Calculated properties

Ge<sub>2</sub>BiSbSe<sub>5</sub> in No. 8
functional: PET-MAD-S 1.6 (machine-learned potential)
frequency of the lowest Γ-point optical mode (negative values denote imaginary frequencies): -86.27 cm^-1